First-principles data

Ru(0001) slab with an ordered (2×2) overlayer of O adatoms in threefold hcp positions (¼ monolayer), surface Ru atom (bonded to 9 Ru, and to F of the adsorbate; 1.2 Å below the adsorbate-free surface's top heavy atom) beside intact adsorbed SiMe3F, 0.99 nm⁻² coverage
functional: RPBE ΔSCF on r2SCAN+rVV10 geometries
remark: its lab check passed, but had no case like this
Ru 3d5/2 XPS peak position on a Fermi-referenced binding-energy scale calibrated with one measured line: 279.65 eV
Ru 3d5/2 chemical shift referenced to the substrate's own Ru 3d5/2 line: -0.35 eV